Calculated properties

HSE06 ΔSCF run on Al2O3 layer on the (001) surface of silicon, Al atom (bonded to 3 O at 1.73 to 1.88 Å and 1 Al at 2.81 Å; 1.5 Å from the defect's centre; 3.4 Å into the amorphous Al2O3 from the interface) at an O vacancy (charge 0; 4.3 Å into the amorphous Al2O3 from the interface) in a stack (remark: atoms' shifts narrowly missed their lab check; one small model of the interface; the frozen core made Al's shifts 12% off in test molecules) finished: core-level Al 2p binding-energy shift (relative to the mean line inside the amorphous Al2O3 without the defect) = -1.42 eV
PBEsol on HSE06 geometries run on alpha-Al2O3, silicon-for-aluminum substitution paired with a calcium-for-aluminum substitution, charge +1, spin 1/2, about C1 symmetry, nucleus: Al with 6 O at 1.80 to 2.18 Å, 2.18 Å from the atom with the most spin (remark: the isotropic part lacks core polarization) finished: isotropic ²⁷Al hyperfine coupling a = -14.2 MHz, axial ²⁷Al hyperfine coupling b (A∥ = a + 2b) = 0.07 MHz
HSE06 ΔSCF on r2SCAN+rVV10 geometries run on AlN(10-10) (clean surface), C atom (in C2H5; bonded to 3 H and C) of the adsorbed product of the step ZnEt2 → ZnEt* + Et*, adsorbate coverage of 1.08 per nm² (remark: its lab check passed, but had no case like this; the product may have lower forms) finished: core-level C 1s binding energy (from the vacuum level of the adsorbate-free surface, calibrated to one measured line) = 289.53 eV
DFT-r2SCAN run on Ga_Si near the Si3N4/Al0.25Ga0.75N polar-face interfaces, 2.8 Å into the amorphous Si3N4 from interface 2, the N face, (000-1), of Al0.25Ga0.75N against Si3N4, at a site bonded to 4 N (remark: one site in one model; shallow levels aren't counted) finished: stable charge with the Fermi level at the VBM of Al0.25Ga0.75N = 1 e, stable charge with the Fermi level at the CBM of Al0.25Ga0.75N = -1 e
PBEsol ΔSCF on r2SCAN geometries run on HfZrO4 in Pc, La on Hf's site next to Ta on Hf's site, polar orthorhombic phase, Hf and Zr in alternate (001) planes, charge 0, atom: O with 1 Zr at 2.02 Å, 1 Hf at 2.05 Å and 1 La at 2.22 Å, 2.2 Å from the defect (remark: such values missed their lab check) finished: core-level O 1s binding-energy shift (relative to the same site in the perfect crystal) = -0.24 eV, core-level O 1s binding-energy shift (relative to the mean over O's sites in the perfect crystal) = -0.47 eV
DFT-r2SCAN run on Ti5Si3 in P6_3/mcm, iron diffusion via vacancies, Ti-site substitutional–vacancy pair, vacancy also on the Ti site finished: magnetic moment of Fe (at the transition state) = 2.24 μB, relaxation volume (at the transition state) = -4.6 Å³, shortest Fe-Ti distance (at the transition state) = 2.52 Å, shortest Fe-Si distance (at the transition state) = 2.54 Å
r2SCAN ΔSCF on r2SCAN+rVV10 geometries run on bare monoclinic-phase HfO2 (001) substrate, F atom (bonded to Mo, and to 2 Hf of the surface) of intact adsorbed MoF6, adsorbate coverage of 0.95 per nm² (remark: not checked against measurements; the surface is metastable, as it has a lower form; partly dissociated, with a bond stretched by over 18%; at best metastable, as a reacted form is lower; a bond of the surface opens) finished: core-level F 1s binding-energy shift (relative to F bonded to Mo in gaseous MoF6) = -2.11 eV, initial-state part of the F 1s shift (relative to F bonded to Mo in gaseous MoF6) = -0.98 eV, final-state (screening) part of the F 1s shift (relative to F bonded to Mo in gaseous MoF6) = -1.13 eV
PBEsol on HSE06 geometries run on zircon (ZrSiO4), silicon vacancy, charge 0, spin 1, about C1 symmetry, nucleus: Zr with 8 O at 1.97 to 2.37 Å, 4.27 Å from the atom with the most spin (remark: a lower, rearranged state exists; the state is in doubt) finished: quadrupole coupling eQVzz/h of ⁹¹Zr = -44.1 MHz, net spin on the atom (in its Voronoi cell) = 0.005 electrons